DFT results

crystal  symmetry  functional  result
Ag1 In2 Nb1  P4/mmm  r²SCAN  principal EFG component Vzz at the In site 15.3 ×10²¹ V/m²; In-site field-gradient asymmetry parameter 0.32; In quadrupolar coupling constant CQ (absolute value) 285 MHz; maximum indium nuclear quadrupole resonance (NQR) frequency 47.1 MHz
K2FeCl5·H2O  Pnma  r2SCAN+U  principal EFG component Vzz at the K site 0.96 ×10²¹ V/m²; K-site field-gradient asymmetry parameter 0.35; K quadrupolar coupling constant CQ (absolute value) 1.39 MHz; maximum potassium nuclear quadrupole resonance (NQR) frequency 0.711 MHz; principal EFG component Vzz at the Fe site 0.70 ×10²¹ V/m²; Fe-site field-gradient asymmetry parameter 0.80
ordered Ba0.5Sr0.5CrO4  R-3  r²SCAN  principal EFG component Vzz at the Ba site -10.7 ×10²¹ V/m²; Ba-site field-gradient asymmetry parameter 0.00; Ba quadrupolar coupling constant CQ (absolute value) 60.8 MHz; maximum barium nuclear quadrupole resonance (NQR) frequency 30.4 MHz; principal EFG component Vzz at the Sr site -0.196 ×10²¹ V/m²; Sr-site field-gradient asymmetry parameter 0.00
Ag1 As1 Rb2 S4  P-1  r2SCAN+rVV10  principal EFG component Vzz at the Ag site 11.4 ×10²¹ V/m²; Ag-site field-gradient asymmetry parameter 0.27; principal EFG component Vzz at the As site -2.37 ×10²¹ V/m²; As-site field-gradient asymmetry parameter 0.70; As quadrupolar coupling constant CQ (absolute value) 17.8 MHz; maximum arsenic nuclear quadrupole resonance (NQR) frequency 9.62 MHz
Cs2BaInBi2  Pmc21  r2SCAN+rVV10  principal EFG component Vzz at the Ba site 7.06 ×10²¹ V/m²; Ba-site field-gradient asymmetry parameter 0.43; Ba quadrupolar coupling constant CQ (absolute value) 40.3 MHz; maximum barium nuclear quadrupole resonance (NQR) frequency 20.7 MHz; principal EFG component Vzz at the In site 6.09 ×10²¹ V/m²; In-site field-gradient asymmetry parameter 0.12
LaIrCuZn  R3m  r²SCAN  principal EFG component Vzz at the La site -10.8 ×10²¹ V/m²; La-site field-gradient asymmetry parameter 0.00; La quadrupolar coupling constant CQ (absolute value) 53.6 MHz; maximum lanthanum nuclear quadrupole resonance (NQR) frequency 11.5 MHz; principal EFG component Vzz at the Cu site 6.14 ×10²¹ V/m²; Cu-site field-gradient asymmetry parameter 0.00
Zr2AlSi2  Immm  r²SCAN  principal EFG component Vzz at the Zr site -3.54 ×10²¹ V/m²; Zr-site field-gradient asymmetry parameter 0.60; Zr quadrupolar coupling constant CQ (absolute value) 15.1 MHz; maximum zirconium nuclear quadrupole resonance (NQR) frequency 4.26 MHz; principal EFG component Vzz at the Al site 1.66 ×10²¹ V/m²; Al-site field-gradient asymmetry parameter 0.76
Ag3MnBr2F6  C2/m  r2SCAN+U  principal EFG component Vzz at the Mn site -1.43 ×10²¹ V/m²; Mn-site field-gradient asymmetry parameter 0.41; Mn quadrupolar coupling constant CQ (absolute value) 11.4 MHz; maximum manganese nuclear quadrupole resonance (NQR) frequency 3.32 MHz; principal EFG component Vzz at the Br site 22.1 ×10²¹ V/m²; Br-site field-gradient asymmetry parameter 0.36
Ca1 H6 K1 Rh1  F-43m  r²SCAN  principal EFG component Vzz at the K site 0.00 ×10²¹ V/m²; principal EFG component Vzz at the Ca site 0.00 ×10²¹ V/m²; principal EFG component Vzz at the Rh site 0.00 ×10²¹ V/m²; principal EFG component Vzz at the H site 0.98 ×10²¹ V/m²; H-site field-gradient asymmetry parameter 0.03; H quadrupolar coupling constant CQ (absolute value) 0.068 MHz
Ba1 Cr1 O6 Se1  C2  r²SCAN  principal EFG component Vzz at the Ba site -15.9 ×10²¹ V/m²; Ba-site field-gradient asymmetry parameter 0.13; Ba quadrupolar coupling constant CQ (absolute value) 91.0 MHz; maximum barium nuclear quadrupole resonance (NQR) frequency 45.6 MHz; principal EFG component Vzz at the Cr site -6.92 ×10²¹ V/m²; Cr-site field-gradient asymmetry parameter 0.07
La1 Mg1 Sn1  P63/mmc  r²SCAN  principal EFG component Vzz at the Mg site 0.63 ×10²¹ V/m²; Mg-site field-gradient asymmetry parameter 0.00; Mg quadrupolar coupling constant CQ (absolute value) 3.02 MHz; maximum magnesium nuclear quadrupole resonance (NQR) frequency 0.906 MHz; principal EFG component Vzz at the Sn site 0.73 ×10²¹ V/m²; Sn-site field-gradient asymmetry parameter 0.00
Cl4 Sn1  P21/c  r2SCAN+rVV10  principal EFG component Vzz at the Sn site 0.84 ×10²¹ V/m²; Sn-site field-gradient asymmetry parameter 0.85
Br6 Cs2 Rb1 Sb1  P21/c  r2SCAN+rVV10  principal EFG component Vzz at the Cs site -3.17 ×10²¹ V/m²; Cs-site field-gradient asymmetry parameter 0.36; Cs quadrupolar coupling constant CQ (absolute value) 0.263 MHz; maximum cesium nuclear quadrupole resonance (NQR) frequency 0.056 MHz; principal EFG component Vzz at the Rb site 1.45 ×10²¹ V/m²; Rb-site field-gradient asymmetry parameter 0.84
B4 Ru1  Pmmn  r²SCAN  principal EFG component Vzz at the Ru site -6.05 ×10²¹ V/m²; Ru-site field-gradient asymmetry parameter 0.67; Ru quadrupolar coupling constant CQ (absolute value) 67.3 MHz; maximum ruthenium nuclear quadrupole resonance (NQR) frequency 18.8 MHz
Ag2HfS3  C2/m  r²SCAN  principal EFG component Vzz at the Hf site -2.51 ×10²¹ V/m²; Hf-site field-gradient asymmetry parameter 0.91; Hf quadrupolar coupling constant CQ (absolute value) 205 MHz; maximum hafnium nuclear quadrupole resonance (NQR) frequency 39.9 MHz
Ag3InCl8  C2/m  r2SCAN+rVV10  principal EFG component Vzz at the In site 5.49 ×10²¹ V/m²; In-site field-gradient asymmetry parameter 0.38; In quadrupolar coupling constant CQ (absolute value) 103 MHz; maximum indium nuclear quadrupole resonance (NQR) frequency 16.9 MHz